crystal; symmetry; theory; result
LiSc3Pd4; Im-3m; PBEsol; "calculated density 7.138 g cm⁻³; nearest-neighbor distance averaged over all atoms 2.778 Å; length of lattice vector a 6.415 Å; mean nearest-neighbour (NN) distance of scandium for a coordination number of 8 2.778 Å; mean nearest-neighbour (NN) distance of lithium for a coordination number of 8 2.778 Å"
ordered In0.75Ga0.25Sb; Pmm2; r2SCAN; "calculated density 5.576 g cm⁻³; nearest-neighbor distance averaged over all atoms 2.751 Å; length of lattice vector a 4.561 Å; lattice parameter b 9.134 Å; c-axis lattice parameter 6.442 Å; mean distance between the antimony site and the 4 closest atoms 2.795 Å"
LaCuSnS3; Ama2; PBEsol; "calculated density 5.070 g cm⁻³; nearest-neighbor distance averaged over all atoms 2.465 Å; length of lattice vector a 10.78 Å; lattice parameter b 12.56 Å; c-axis lattice parameter 4.036 Å; mean distance between the lanthanum site and the 6 closest atoms 2.846 Å"
Cu3SbTe3S; R3m; r2SCAN; "calculated density 5.877 g cm⁻³; nearest-neighbor distance averaged over all atoms 2.430 Å; length of lattice vector a 8.319 Å; c-axis lattice parameter 10.29 Å; mean nearest-neighbour (NN) distance of sulfur for a coordination number of 4 2.361 Å; mean nearest-neighbour (NN) distance of tellurium for a coordination number of 4 2.635 Å"
TiGa2Al; I4/mmm; r2SCAN; "calculated density 5.805 g cm⁻³; nearest-neighbor distance averaged over all atoms 2.683 Å; length of lattice vector a 3.794 Å; c-axis lattice parameter 8.518 Å; mean distance between the titanium site and the 12 closest atoms 2.795 Å"
K2PbSnCl6; R3; r2SCAN; "calculated density 3.114 g cm⁻³; nearest-neighbor distance averaged over all atoms 2.804 Å; length of lattice vector a 7.826 Å; c-axis lattice parameter 18.60 Å; mean distance between the potassium site and the 6 closest atoms 3.175 Å"
TiHf2S4Se2; P-3m1; rVV10; "calculated density 5.618 g cm⁻³; nearest-neighbor distance averaged over all atoms 2.562 Å; length of lattice vector a 3.644 Å; c-axis lattice parameter 17.76 Å; mean distance between the hafnium site and the 6 closest atoms 2.619 Å"
Ba3PbSbSe2Br; Immm; r2SCAN; "calculated density 5.418 g cm⁻³; nearest-neighbor distance averaged over all atoms 3.281 Å; length of lattice vector a 6.561 Å; lattice parameter b 6.791 Å; c-axis lattice parameter 13.46 Å; mean nearest-neighbour (NN) distance of barium for a coordination number of 6 3.353 Å"